DFT results

Q: What does r²SCAN give for CdZn4S5 in P3m1?
A: The energy separation ΔE to the next valence band is 0.00 eV.

Task: estimate the r²SCAN result for Zn₅Ni₅La₂ in #47.
Answer: E_form -0.3 eV atom⁻¹

Task: estimate the r2SCAN+U result for MoLaO₄ in #125.
Answer: m_e* 1.20 mₑ

Q: What does r²SCAN give for Au₄Ag₂Pd in #65?
A: The imaginary part of the interband dielectric function at 3 eV is 6.8 and the imaginary part of the interband dielectric function at 5 eV is 4.6.